Simulation summary

Within r2SCAN meta-GGA, strontium bismuth lead oxide (SrBi₂PbO₆) (space group R3) (lattice fixed to that of SrBi₂TiO₆) is found to have a computed lowest direct band-gap energy E_dir of 2.437 eV. Within HSE06+D3, As₂S₂Se (space group R3̄m) (under biaxial strain of -0.75% in the (0001) plane) is found to have a computed lowest direct band-gap energy E_dir of 1.473 eV, an orientationally averaged effective hole mass (harmonic average) of 0.524 m0, a strain-induced change in total energy of 1.122 meV per atom and a half-trace of the in-plane stress tensor (compression negative) of -1.139 GPa.